First-principles data

Calculations on TaNi [P4/nmm] (+1.5% biaxial strain in the (001) plane, other dimensions held) with HSE06 hybrid DFT (remark: without LO-TO splitting) yield a top optical phonon of 222 cm⁻¹.